DFT results

low-density amorphous structure of InGaZnO4 at 4.75 grams per cubic centimetre, O atom (bonded to 2 In and 1 Zn; to 2 In, 1 Ga and 1 Zn without the defect; 2.52 Å from the defect) at an O vacancy (charge +2; the missing O was bonded to 2 In and 2 Zn; nearest metals Zn at 1.9 Å, Zn at 2.3 Å, In at 2.3 Å, In at 3.0 Å and Zn at 3.3 Å); r²SCAN (remark: not checked against measurements; a learned potential made the glass; the structure isn't a minimum in HSE06; includes a lasting rearrangement of the glass; without the cell's charged background, about 0.2 eV higher per unit of positive charge; with the core hole its sign may differ); initial-state O 1s binding energy relative to the average for oxygen in the defect-free film -0.06 eV; O 1s BE shift (initial state only, same atom, defective minus pristine) -0.02 eV